Formula	Space group	Case	Method	Remark	ΔE$_{sub}$ [eV]
CaMgAsBr	Pmm2	P$_{\mathrm{As}}$, 1/8 substitution	PET-OMAD-S (machine-learned potential)	-	-0.03
BiSb3Se3Te3	P1	Cd substituting for Sb (next to 2 Se and 4 Te), 1 in 9	PBEsol+D3	doubtful: it includes the strain energy of another functional's geometry	-0.28
Pb$_{4}$Sn$_{3}$S$_{2}$Se$_{5}$	C2	Bi$_{\mathrm{Sn}}$ (next to 6 Se), 1/6 substitution	PBEsol	doubtful	0.49
ZrTiTaN$_{3}$	P3m1	W$_{\mathrm{Ta}}$, 1/4 substitution	LDA	doubtful: it includes the strain energy of another functional's geometry	1.87
SnGeO4	Cmmm	Al substituting for Ge, 1 in 4	PBEsol+D3(BJ)-ATM	-	-1.56
Ti$_{2}$NbN$_{3}$	I4/mmm	Mo$_{\mathrm{Nb}}$, 1/5 substitution	PBEsol	-	1.68
rutile MnF$_{2}$	P4$_{2}$/mnm	Cr$_{\mathrm{Mn}}$, 1/8 substitution	PBEsol	doubtful: it includes the strain energy of another functional's geometry	0.38
ordered GeS$_{0.5}$Te$_{0.5}$	Cm	Sb$_{\mathrm{Ge}}$ (site 1 of 2), 1/18 substitution	PBE	doubtful: it includes the strain energy of another functional's geometry	0.65
ordered Sn$_{0.5}$Si$_{1.5}$GeC	Pmm2	P$_{\mathrm{Ge}}$ (2-fold site), +3% biaxial strain in the (001) plane (indexed on the ordered cell), 1 in 8	PET-MAD-S 1.6 (machine-learned potential)	-	-0.26
ordered Sc$_{0.75}$In$_{0.25}$N	R$\bar{3}$m	O$_{\mathrm{N}}$ (next to 3 In and 3 Sc), 1/16 substitution	SevenNet-l3i5 (machine-learned potential)	-	-2.80
HfSc$_{3}$N$_{4}$	Pm$\bar{3}$m	C$_{\mathrm{N}}$ (next to 2 Hf and 4 Sc), 1/16 substitution	LDA	doubtful: it includes the strain energy of another functional's geometry	3.21
L12 AgAu3	Pm-3m	Cu substituting for Ag, 1 in 8	PBEsol	-	0.15
In$_{3}$NP$_{2}$	P3m1	Si$_{\mathrm{N}}$, 1/4 substitution	PBEsol	-	0.21
ordered W$_{0.5}$Mo$_{0.5}$OS	P$\bar{6}$m2	In$_{\mathrm{Mo}}$, -1% biaxial strain in the (0001) plane (indexed on the ordered cell), 1 in 4	PBEsol	doubtful: it includes the strain energy of another functional's geometry	4.57
Cs$_{2}$SeBr$_{6}$	Fm$\bar{3}$m	Sr$_{\mathrm{Cs}}$, 1/8 substitution	PBE	doubtful: it includes the strain energy of another functional's geometry	-0.69
RbLaS2	R-3m, rhombohedral	Y_{La} defect, on 1 of 7 sublattice sites	rev-vdW-DF2	doubtful: it includes the strain energy of another functional's geometry	0.01